First-principles data

When AlN(101̄0) terminated by one NH₂ per top Al and one H per top N, loaded with 8.6 HCl/nm² (0.93 nm^2 surface supercell) is calculated with r2SCAN+rVV10 (remark: a rebuilt layer, which a real surface needn't reach), the mean Bader charge before modification of surface N bonded to 1 H of the added atoms is -2.50 e, the average Bader charge on surface N atoms with 1 added H, after surface modification is -2.09 e, the pre-modification average N–Al back-bond distance (bonds that remain unbroken) at surface N sites that bind 1 added H is 1.886 Å and the d_bb(N–Al), mean over intact back bonds, after modification, surface N bonded to 1 added H is 1.882 Å.
We ran PBEsol on HSE06 geometries on a F_O-Ga_Al pair in θ-alumina (charge 0, spin 1/2, on the Al site with 4 O at a mean 1.77 Å and the O site with 3 Al at a mean 1.83 Å, about Cs symmetry, nucleus: Al with 6 O at 1.82 to 2.02 Å, 3.25 Å from the atom with the most spin, mean of 2 alike) (remark: this charge is never the stable one; the isotropic part lacks core polarization) and found that its isotropic hyperfine parameter a for ²⁷Al is 27.9 MHz and its ²⁷Al anisotropic hyperfine constant b (A∥ = a + 2b) is 1.03 MHz.
We ran optB88-vdW//rev-vdW-DF2 on Ru(CO)5 adsorbed on Al-terminated RuAl(100) precovered with 3.1 CH3CH(CH2)CH3 per nm² (1.61 nm² cell) (remark: the same calculation in rev-vdW-DF2 missed its lab check on clean surfaces) and found that its adsorption energy E_ads (negative = bound) is -1.83 eV and its change in adsorbate binding energy from the clean surface (positive = weakened, negative = strengthened) is 0.32 eV.
We ran r2SCAN on r2SCAN+rVV10 geometries on an N atom (in C2H6N; bonded to 2 C, and to 2 Cu of the surface) of reacted Sn(NMe2)4 (split into C6H18N3Sn (on Cu) and C2H6N (on Cu)) on bare Cu(111) (coverage 0.67 per nm²) (remark: other products may be lower) and found that its ground-state Bader charge of N is -1.14 e, its QTAIM charge of N in the presence of the core hole, including the hole's charge is -1.15 e and its extra electrons in the adsorbate's Bader volumes with the core hole relative to the ground state (overestimate of charge transfer) is 0.63.
We ran r2SCAN ΔSCF on r2SCAN+rVV10 geometries on a Cl atom (in Cl2In; bonded to In, and to Ta of the surface; one of 2 alike) of reacted InCl3 (split into Cl2In (on Ta) and Cl (on Ta)) on clean c-TaN(100) with a distorted structure (surface coverage 0.65 nm⁻²) (remark: not checked against measurements; the thin slab distorts; the surface is metastable, as it has a lower form; the slab is probably too thin, so it may be 0.4 eV off; other products may be lower) and found that its Cl 2p3/2 BE shift (after adding the work function of the surface without adsorbates, reference: Cl attached to In in InCl₃ vapor) is -3.92 eV, its Cl 2p3/2 BE shift, initial-state part (adsorbate-free surface WF added, reference: Cl bonded to In in gas-phase InCl₃) is -1.52 eV and its Cl 2p3/2 BE shift due to final-state effects, referenced to Cl bound to In in InCl₃ vapor (WF of the adsorbate-free surface added to the BE) is -2.40 eV.
We ran HSE06 on r2SCAN geometries on bulk BAs (F-43m) in which Be substitutes for 3.12% of the B (N_Be = 1.1×10²¹ cm⁻³) (periodic dopants in charge state q = 0, undoped lattice parameters from r2SCAN, w/o SOC) (remark: this method missed its lab check) and found that its calculated hole-induced band gap change in the pristine host (jellium model, equal carrier density) is -0.014 eV, its hole optical effective mass (undoped host, same hole concentration, jellium background) is 0.350 m_e and its unscreened plasma energy of the pristine host with as many holes and a uniform compensating background charge is 2.12 eV.
When a Ga atom (bonded to 4 O; 3.45 Å from the defect) at an O vacancy holding two H (charge +2; as one H on metal and a hydroxyl; the missing O was bonded to 3 Ga; nearest metals Ga at 1.8 Å, Ga at 1.8 Å, Ga at 2.5 Å, Ga at 3.3 Å and Ga at 3.4 Å) in amorphous Ga-Zn oxide (Ga:Zn = 5:1) is calculated with LAK on r2SCAN geometries (remark: such values missed their lab check; a learned potential made the glass), the quadrupole interaction constant C_Q of the ⁷¹Ga nucleus is -12.2 MHz.
We ran r2SCAN+rVV10 on Hf₀.₅Zr₀.₅O₂ (polar orthorhombic, No. 29) doped with Y and W on 12.5% and 6.25% of the cation sites respectively (no applied stress, one quasirandom Hf₁₃Zr₁₃Y₄W₂O₆₄ supercell, single-domain homogeneous reversal, Pbcm-mediated, O crossing from one side of the cation planes to the other) and found that its average anion displacement relative to the cations is 0.736 Å and its effective charge per anion over the polarisation reversal path is -2.04 e.